Task: estimate the r2SCAN+rVV10 shifted to the HSE06 gap result for SrSn₂Te₃ (space group P3̄m1).
Answer: no(589 nm) 5.74 and nc(589 nm) 5.16

Q: What does r2SCAN meta-GGA give for YbOsB2 (space group Pnma)?
A: The stiffness coefficient c44 is 170 GPa, the stiffness coefficient c55 is 151 GPa and the stiffness coefficient c66 is 127 GPa.

Q: What does r2SCAN+rVV10 give for K2LiGaSb2 (space group Ibam)?
A: The E_form is -0.61 eV atom⁻¹.

Q: What does r2SCAN+rVV10 give for C₄H₄BrKN₂O₃ (space group P2₁/c)?
A: The stiffness coefficient c46 is -1.5 GPa.

Q: What does r2SCAN meta-GGA give for MgAg6Zn5 (space group Immm)?
A: The interband contribution to ε2 at 3 eV is 11 and the interband contribution to ε2 at 5 eV is 2.8.

Q: What does r2SCAN meta-GGA give for Y₂Mg₃Pd₂ (space group C2/m)?
A: The N_4d(EF) of Y in states/(eV·Y atom) is 0.94 and the N_4d(EF) of Pd in states/(eV·Pd atom) is 0.11.

Task: estimate the r2SCAN meta-GGA result for LaY3Ag4 (space group P4/mmm).
Answer: rigidity modulus 25.0 GPa, Young's modulus 66.8 GPa, negative ratio of transverse to axial strain 0.33, theoretical density 7.00 g/cm^3, hydrostatic bulk modulus 67.2 GPa and A^U 0.16

Task: estimate the r2SCAN meta-GGA result for SrMg₉Cu₃ (space group C2/m).
Answer: spectral width of the indefinite-permittivity range 0.00 eV and average interband contribution to Im(ε) in the 800–2500 nm range 53

Task: estimate the r2SCAN+rVV10 result for Au₂P₂Se₆ (space group C2/m).
Answer: intraband plasma frequency 1.27 eV, root-mean-square Fermi velocity 2.45 ×10⁵ m/s, λ × ρ0 88.6 ×10⁻¹⁶ Ω m², smallest intraband plasma frequency 0.61 eV, largest principal value of ωp 1.98 eV and figure of merit ρλ along the optimal transport axis 44.6 ×10⁻¹⁶ Ω m²

Task: estimate the r2SCAN meta-GGA result for Pt₂HfSi (space group Cmcm).
Answer: interband contribution to ε2 at 0.5 eV 16, interband contribution to ε2 at 0.75 eV 12, interband contribution to ε2 at 1 eV 11, interband contribution to ε2 at 1.25 eV 10, interband contribution to ε2 at 1.5 eV 12 and interband contribution to ε2 at 2 eV 18

Task: estimate the r2SCAN+U result for CuMg(SeO₃)₂ (space group C2/m).
Answer: largest local spin moment inside an integration sphere 0.68 Bohr magnetons

Task: estimate the r2SCAN meta-GGA result for Li2Mg3Pt2Ga (space group P-4m2).
Answer: E_form -0.69 eV atom⁻¹